wurtzite AlN with Be on 12.5% of the cation sites and Ge on 12.5% of the cation sites, stress-free, one quasi-random Al36Be6Ge6N48 cell by DFT-LDA -> static dielectric tensor component ε$_{11}$ = ε$_{22}$ at constant strain (3 ∥ c) 8.81, static dielectric constant along c at fixed strain 10.29